First-principles data

| crystal | system | method | remark | Ea relative to separately adsorbed reactants [eV] |
|---|---|---|---|---|
| the reaction Ir(C2H4)2(Cp)* + H* → Ir(C2H4)2* + CpH* on Ir(211) | - | r2SCAN+rVV10//rev-vdW-DF2 | the same calculation in rev-vdW-DF2 missed its lab check; the path may rise further; a lower path, on which other bonds change too, may exist; only an estimate, as no saddle converged | 0.98 |
| the reaction CH3C(O)2CHC(CH3)O* + O* → CH3C(O)2CHC(CH2)O* + OH* on Ru(10-11) | - | rev-vdW-DF2 | this method missed its lab check; the barrier may be too low, as DFT didn't follow the whole path | 1.21 |
| reaction Rh(acac)3* + H* → Rh(acac)2* + Hacac* on Rh(111) precovered with 5.1 H per nm² | 1.57 nm² cell, Hacac: acetylacetone (enol), acac: acetylacetonate | r2SCAN+rVV10//rev-vdW-DF2 | the same calculation in rev-vdW-DF2 missed its lab check on clean surfaces' barriers; the energy of spin polarization is rev-vdW-DF2's; the barrier may be too low, as DFT didn't follow the whole path; DFT didn't follow the whole path; the slab's lower magnetic state isn't used | 1.69 |
| reaction TiBr4* + SiCl3* → TiBr3* + SiBrCl3* on Si-terminated TiSi(210) (axes b < c < a) | - | RPBE//rev-vdW-DF2 | close to its periodic image, so may depend on the cell's size; a lower path, on which other bonds change too, may exist; the barrier may be too low, as DFT didn't follow the whole path | 2.07 |
| reaction Ru(CH3)F4* + H* → RuF4* + CH4* on Al-terminated RuAl(100) | - | optB88-vdW//rev-vdW-DF2 | the same calculation in rev-vdW-DF2 missed its lab check; the saddle is only one stage's, and another may be higher; a much lower path may exist; DFT didn't follow the whole path | 1.52 |
| the reaction W(OH)F4* + H* → WF4* + H2O* on Si-terminated tetragonal WSi2(112) | - | r2SCAN+rVV10//rev-vdW-DF2 | the same calculation in rev-vdW-DF2 missed its lab check; only an estimate, as no saddle converged | 2.64 |
| the reaction Ti(Cp)* + H* → Ti* + CpH* on Si-terminated C54-TiSi2(111) | - | optB88-vdW//rev-vdW-DF2 | the same calculation in rev-vdW-DF2 missed its lab check; only an estimate, as no saddle converged | 2.49 |
| the reaction Mo(N(CH3)2)2* + H* → Mo(N(CH3)2)* + HN(CH3)2* on Si-terminated Mo5Si3(110) | - | r2SCAN+rVV10//rev-vdW-DF2 | the same calculation in rev-vdW-DF2 missed its lab check; the saddle is only one stage's, and another may be higher; DFT didn't follow the whole path | 1.17 |
| surface reaction CH₃CH* + O* ⟶ CH₂CH* + OH* on the Mo(321) slab | - | optB88-vdW//rev-vdW-DF2 | the same calculation in rev-vdW-DF2 missed its lab check | 1.06 |
| bimolecular surface reaction of Al(CH₃)₂ and WOCl₄ adsorbates to Al(CH₃)₂Cl and WOCl₃ adsorbates on the (110) face of tungsten | - | rev-vdW-DF2 | this method missed its lab check; the saddle is only one stage's, and another may be higher; the barrier may be too low, as DFT didn't follow the whole path; DFT didn't follow the whole path; the top lies below the separated reactants or products | -0.01 |
| the reaction Al(CH3)* + H* → Al* + CH4* on Al-terminated γ-TiAl(110) | - | RPBE//rev-vdW-DF2 | - | 2.21 |
| reaction HF* + O* → OH* + F* on Al-terminated θ-CuAl2(001) | - | rev-vdW-DF2 | this method missed its lab check; a lower minimum lies just before the saddle | 0.45 |